Simulation summary

formula & symmetry & case & method & result \\
\hline
EuAl3AmO7 & Cmm2 & 151Eu Mössbauer spectrum & r2SCAN & δ$_{IS}$ (Eu, rel. to EuF$_{3}$) -8.8 mm/s \\
CsKEu$_{2}$I$_{6}$ & Amm2 & Mössbauer hyperfine parameters of 151Eu & r2SCAN+rVV10 & δ$_{IS}$ (Eu, rel. to EuF$_{3}$) -13.4 mm/s; eQV_zz(Eu) 2.30 mm/s; EFG V$_{zz}$ (Eu) 1.83 ×10²¹ V/m²; EFG asymmetry (Eu) 0.66 \\
SrEuAl$_{3}$O$_{7}$ & Cmm2 & Mössbauer hyperfine parameters of 151Eu & r2SCAN & δ$_{IS}$ (Eu, rel. to EuF$_{3}$) 0.6 mm/s \\
EuRhO$_{3}$ & Pnma & Mössbauer hyperfine parameters of 151Eu & r2SCAN & δ$_{IS}$ (Eu, rel. to EuF$_{3}$) -1.1 mm/s \\
EuRhGe$_{3}$ & I4mm & Mössbauer hyperfine parameters of 151Eu & r2SCAN & δ$_{IS}$ (Eu, rel. to EuF$_{3}$) -9.7 mm/s; eQV_zz(Eu) 2.80 mm/s; EFG V$_{zz}$ (Eu) 2.23 ×10²¹ V/m²; EFG asymmetry (Eu) 0.03 \\
CaEu(CN$_{2}$)Br$_{2}$ & Cm & Mössbauer hyperfine parameters of 151Eu & r2SCAN & δ$_{IS}$ (Eu, rel. to EuF$_{3}$) -13.3 mm/s; eQV_zz(Eu) -4.41 mm/s; EFG V$_{zz}$ (Eu) -3.51 ×10²¹ V/m²; EFG asymmetry (Eu) 0.96 \\
trigonal EuCs3Sb2O6 & P-3m1 & 151Eu Mössbauer spectrum & r2SCAN & δ$_{IS}$ (Eu, rel. to EuF$_{3}$) 0.0 mm/s \\
C15 EuRh$_{2}$ & - & Mössbauer hyperfine parameters of 151Eu & r2SCAN & δ$_{IS}$ (Eu, rel. to EuF$_{3}$) -3.4 mm/s; eQV_zz(Eu) 0.00 mm/s \\
FrEuSiS$_{4}$ & P2$_{1}$2$_{1}$2$_{1}$ & Mössbauer hyperfine parameters of 151Eu & r2SCAN+rVV10 & δ$_{IS}$ (Eu, rel. to EuF$_{3}$) -3.1 mm/s \\